Computed values

Compound  Space group  Functional  Result
tetragonal La5SnBi4  I4/m  r2SCAN+rVV10  interband part of Im ε(ω) at a photon energy of 3 eV 11; interband part of Im ε(ω) at a photon energy of 5 eV 9.8
PuPoO4  I41/amd  r2SCAN meta-GGA  electron DOS effective mass 17 m_0; Nc at 300 K 1.7e+21 cm⁻³; energy distance to the next-lowest conduction band with the same spin orientation 0.11 eV; hole effective mass mp* 4.6 m_0; hole DOS effective mass 8.1 m_0; VB effective density of states at 300 K 5.8e+20 cm⁻³
orthorhombic Ti3Ni4P4  Immm  r2SCAN meta-GGA  reflectivity for light of wavelength 450 nm 47 %; reflectivity for light of wavelength 550 nm 52 %; reflectivity for light of wavelength 633 nm 50 %; reflectivity for light of wavelength 650 nm 50 %
orthorhombic ZrAuZnGa  Pmmm  r2SCAN meta-GGA  Vzz(Zr) -1.33 ×10²¹ V/m²; EFG asymmetry parameter η at the Zr site 0.81; modulus of the zirconium nuclear quadrupole coupling e²Qq/h 5.65 MHz; frequency of the uppermost Zr NQR line 1.54 MHz; Vzz(Zn) 3.40 ×10²¹ V/m²; EFG asymmetry parameter η at the Zn site 0.15
C8H17NO2  P21  r2SCAN+rVV10  effective mass of holes in the a direction 5.3 m_0; b-axis hole effective mass 14 m_0
tetragonal La2YMg  I4/mmm  r2SCAN meta-GGA  (ρλ)_max (worst transport axis) 40.4 ×10⁻¹⁶ Ω m²
monoclinic CsSrHgI5  C2/c  r2SCAN+rVV10  occupation n_5p per Cs atom 6.0; centre of gravity of the occupied Cs 5p states with respect to the top of the valence band -7.14 eV; occupation n_5d per Hg atom 10; centre of gravity of the occupied Hg 5d states with respect to the top of the valence band -5.86 eV; occupation n_5p per I atom 5.6; centre of gravity of the occupied I 5p states with respect to the top of the valence band -1.02 eV
orthorhombic Be2MnBr6  Ibam  HSE06 hybrid DFT  calculated band-gap energy 5.2 eV